Calculated properties

When a bilayer of HfSSe (Se-Hf-S from the bottom) on HfSe2 in AbC AcB stacking (sites lettered from the bottom, anions in capitals, strained to a common lattice) is calculated with HSE06-D3(BJ) on r2SCAN+rVV10 geometries (remark: not checked against measurements), the electrostatic potential step (vacuum above minus below) is 115.1 mV.
When a bilayer of SnSSe (Se-Sn-S from the bottom) on SnS2 in AbC AcB stacking (sites lettered from the bottom, anions in capitals, strained to a common lattice) is calculated with HSE06-D3(BJ) on r2SCAN+rVV10 geometries (remark: not checked against measurements), the electrostatic potential step (vacuum above minus below) is -278.2 mV.
When the ZrSSe-on-ZrSe2 bilayer, AbC CbA stacked, with the ZrSSe layer ordered S-Zr-Se upward (sites lettered from the bottom, anions in capitals, strained to a common lattice) is calculated with HSE06-D3(BJ) on r2SCAN+rVV10 geometries (remark: not checked against measurements), the electrostatic potential step (vacuum above minus below) is -73.4 mV.
We ran rev-vdW-DF2 on the Al2Te3/Al2Te3 bilayer with α-In2Se3-type layers, sixfold sides facing each other and stacking sequence AbBcA BaCcB (sites lettered from the bottom, anions in capitals) (remark: not checked against measurements) and found that its electrostatic potential step (vacuum above minus below) is 56.5 mV, its interlayer shear mode of rigid layers is 12.5 cm-1, its interlayer breathing mode of rigid layers is 21.2 cm-1 and its mean electrostatic potential at the upper layer's atoms minus the lower's is 51.6 mV.